First-principles data

Within r2SCAN+rVV10, Y-substituted polar orthorhombic Hf0.25Zr0.75O2 with Y on 12.5% of cation sites and 3.12% of the O sites vacant to compensate it (0 GPa, one Zr21Hf7Y4O62 quasirandom supercell, spatially uniform +P to −P switching, tetragonal pathway) (remark: a more distorted form of the stress-free polar phase is lower) is found to have a VTS per cation of 34.20 Å³ and a computed band gap Eg (at the transition state) of 4.3 eV. Within r2SCAN+rVV10, ZnO:Y with compensating cation vacancies, layered hexagonal with the layers fixed flat, cation-site fractions 12.5% Y and 6.25% vacant (zero external stress, random alloy modelled by one Zn39Y6O48 SQS) is found to have a volume per cation site of 22.97 Å³ and a unit-cell c/a ratio of 1.290. Within r2SCAN+rVV10, Gd-substituted polar orthorhombic HfO2 with Gd on 6.25% of cation sites and 1.56% of the O sites vacant to compensate it (-3% biaxial strain relative to the polar phase's (111) plane, lowest-energy orientation for this phase, one Hf30Gd2O63 SQS cell) is found to have a volume per cation site of 32.65 Å³ and a mean in-plane stress (tensile positive) of -11.9 GPa. Within r2SCAN+rVV10, Sr and Ge co-doped wurtzite GaN (12.5% and 12.5% of cation sites, respectively) (zero stress, one Ga36Sr6Ge6N48 SQS supercell, best unconstrained minimum-energy path found for switching 48 f.u.) is found to have a VTS per cation of 24.94 Å³, a c/a at the transition state of 1.625 and a computed band gap Eg (at the transition state) of 0.9 eV. Within r2SCAN+rVV10, Zn and Si co-doped wurtzite Al0.67Sc0.33N (4.17% and 4.17% of cation sites, respectively) (zero stress, single Al28Sc16Si2Zn2N48 SQS, homogeneous polarization switching via the nonpolar h-BN-like phase) is found to have a VTS per cation of 21.98 Å³, a c/a at the transition state of 1.283 and a computed band gap Eg (at the transition state) of 2.1 eV. polar o-ZrO2 with 12.5% of the cations replaced by Ce (+2% biaxial strain relative to the polar phase's (111) plane, lowest-energy orientation for this phase, one Zr28Ce4O64 SQS cell) was studied in r2SCAN+rVV10, where its volume per cation site equals 35.66 Å³ and its mean in-plane stress (tensile positive) equals 5.9 GPa. wurtzite ZnO:Sc with 8.33% cation-site substitution and 4.17% of cation sites vacant for charge compensation (zero stress, single Zn42Sc4O48 SQS, homogeneous polarization switching via the nonpolar h-BN-like phase) was studied in r2SCAN+rVV10, where its VTS per cation equals 22.66 Å³, its c/a at the transition state equals 1.303 and its computed band gap Eg (at the transition state) equals 1.7 eV. Within r2SCAN+rVV10, sphalerite-type Al0.67Sc0.33N with Zn and Ti occupying 8.33% and 8.33% of the cation sublattice, respectively (zero external stress, random alloy modelled by one Al24Sc16Ti4Zn4N48 SQS) is found to have a volume per cation site of 23.80 Å³.